Computed values

We ran r²SCAN ΔSCF on r²SCAN+rVV10 geometries on a C atom (in C2H7N, which has no bond to the surface; bonded to 3 H and N; one of 2 alike) of reacted Zr(NMe2)4 (split into C6H18N3Zr (on Hf and O) and C2H7N (with H from the slab, with no bond to the surface)) on hydroxylated monoclinic HfO2(-111), with 2.3 terminal OH and 2.3 bridging OH per nm² (coverage 0.76 per nm²) (remark: not checked against measurements; other products may be lower) and found that its C 1s chemical shift relative to C bonded to 3 H and N in gaseous tetrakis(dimethylamido)zirconium, averaged over 8 such atoms is -0.13 eV, its initial-state part of the C 1s shift (relative to C bonded to 3 H and N in gaseous Zr(NMe2)4, a mean over 8 such atoms) is 0.52 eV and its final-state contribution to the C 1s core-level binding-energy shift relative to C bonded to 3 H and N in gas-phase Zr(NMe2)4, averaged over 8 such atoms is -0.65 eV.
When a C atom (in a molecule with no bond to the surface; bonded to 3 H and C; one of 2 alike) of intact adsorbed Hf(MeCp)2Me(OMe) on OH-terminated α-cristobalite SiO$_{2}$(101) bearing 4.9 single Si–OH groups per square nanometer (θ = 0.61 nm⁻²) is calculated with HSE06 ΔSCF on r²SCAN+rVV10 geometries (remark: not checked against measurements), the core-level C 1s binding-energy shift (relative to C bonded to 3 H and C in gaseous Hf(MeCp)2Me(OMe)) is -0.27 eV.
When a C atom (bonded to H, 2 C and Co; C-C 1.42 to 1.43 Å, C-Co 2.09 Å; one of 5 alike) of intact adsorbed CoCp2 on clean Ru(0001) (θ = 0.99 nm⁻²) is calculated with r²SCAN ΔSCF on r²SCAN+rVV10 geometries (remark: not checked against measurements; may be in another magnetic state; a charge-transfer final state, so the main line may lie higher), the work-function-corrected C 1s binding energy shift vs. C with 4 bonded H neighbours in CH$_{4}$ vapour (Φ of the adsorbate-free surface added) is -1.60 eV and the final-state (FS) term of the C 1s CLS (ref. C bound to 4 H in CH$_{4}$ gas, adsorbate-free surface WF added) is -4.67 eV.
When a complex of Si on the Al site and C on the O site in corundum (aluminium oxide) (charge -3, atom: C with 1 Si at 1.70 Å and 3 Al at 1.88 to 1.96 Å, part of the defect) is calculated with HSE06 ΔSCF on r²SCAN geometries (remark: such values missed their lab check), the C 1s core-level shift with respect to C_Al in the +1 charge state is -13.94 eV.